Computed values

CuAl in P4/mmm
functional: r2SCAN
Al NQCC (absolute value): 1.30 MHz
highest Al NQR frequency: 0.390 MHz

Fr5ClF4 in C2/m
functional: r2SCAN + SOC
valence-band spin splitting: 0.00 meV
valence-band spin-splitting strength α_v: 0.00 eV Å
conduction-band spin splitting: 0.00 meV
CB spin-splitting coefficient α: 0.00 eV Å

Sr4Sn5Ge2 in P2/m
functional: r2SCAN
abs. cross section per particle volume (small sphere in water, 400–700 nm): 14 μm²/μm³
abs. cross section per particle volume (small sphere in water, 700–1350 nm): 8.9 μm²/μm³

Pb2Cu(PO4)2 in C2/m
functional: r2SCAN shifted to the HSE06 gap
direct-transition absorption onset at α = 1 × 10⁴ cm⁻¹: 4.07 eV
theoretical offset of the absorption onset above the band gap: 0.05 eV
direct-transition absorption onset at α = 10 × 10⁴ cm⁻¹: 4.07 eV
direct absorption coefficient at 589 nm: 0.00 per μm
ideal solar conversion efficiency of a 0.5 micron thick PV cell without phonon-assisted absorption: 0.0 %

La2Ir4CuGe3 in P-4m2
functional: r2SCAN
number of 5d electrons per lanthanum atom in filled states: 2.1
occupied La 5d band center relative to the Fermi level: -3.01 eV
number of 4f electrons per lanthanum atom in filled states: 0.2
occupied La 4f band center relative to the Fermi level: -2.09 eV
number of 5d electrons per iridium atom in filled states: 8.1
occupied Ir 5d band center relative to the Fermi level: -2.92 eV

La2NiAuN in P4/mmm
functional: r2SCAN
ε″ (interband, 3 eV): 5.8
ε″ (interband, 5 eV): 5.7

Fe7Co in Pmmm
functional: r2SCAN
number of 3d electrons per iron atom in filled states: 6.8
occupied Fe 3d band center relative to the Fermi level: -2.40 eV
number of 3d electrons per cobalt atom in filled states: 7.8
occupied Co 3d band center relative to the Fermi level: -2.51 eV

Ba2LaFe3O9 in P-3m1
functional: r2SCAN+U
net magnetic moment μ: 0.0 μB/atom

Sr2RhCu3Ga4 in P-4m2
functional: r2SCAN
number of 4p electrons per gallium atom in filled states: 2.5
occupied Ga 4p band center relative to the Fermi level: -2.52 eV

PdUSe3 in Pnma
functional: r2SCAN
theoretical E_g^SOC: 0.00 eV

Ba2IrO6 in Fm-3m
functional: HSE06
theoretical band gap in one spin channel: 1.37 eV

Hf2Rh2Al in Immm
functional: r2SCAN
abs. cross section per particle volume (small sphere in water, 400–700 nm): 16 μm²/μm³
abs. cross section per particle volume (small sphere in water, 700–1350 nm): 5.7 μm²/μm³